Task: estimate the LDA result for tetragonal ordered CdSe0.2Te0.8 (space group I-4) (under +4.5% shear between [110] and [001]).
Answer: hole mass (harmonic mean over directions) 0.119 m_e

Task: estimate the r2SCAN result for tetragonal potassium niobium oxide (K3NbO4) (space group I-42m) (remark: doubtful).
Answer: hole mass (harmonic mean over directions) 5.631 m_e

Q: What does r2SCAN give for YTaN2O (space group P4mm) (at 10 GPa)?
A: The hole mass (harmonic mean over directions) is 0.441 m_e.

Q: What does MS2 give for tetragonal magnesium hafnium oxide (MgHfO3) (space group P4mm) (remark: doubtful)?
A: The hole mass (harmonic mean over directions) is 1.753 m_e.